Simulation summary

Crystal, Space group, Theory, Elastic-constant Debye temperature T_D [K]
Ga5As4Sb, Cm, GGA-PBEsol, 313.0
BaSr2Ti3O9, P-3m1, GGA-PBE, 638.1